Calculated properties

formula	space group	system	functional	average volume per atom [Å³ per atom]
cubic SiGe7	#215	(111) in-plane biaxial strain of -1.6%	PET-OMAD-S (machine-learned potential)	21.8